First-principles data

When F on O's site next to Ga on Hf's site in HfZrO4 (Pc) (polar orthorhombic phase, Hf and Zr in alternate (001) planes, charge 0, on the O site with 2 Hf at 2.04 to 2.13 Å and 1 Zr at 2.17 Å) is calculated with r2SCAN (remark: such values missed their lab check, which had only other elements), the Zr 3d E_B(defective) − E_B(pristine) in the initial-state picture for an atom 2.8 Å from the defect centre is 0.09 eV and the Zr 3d E_B(defective) − E_B(pristine) in the initial-state picture for an atom 4.4 Å from the defect centre is -0.17 eV.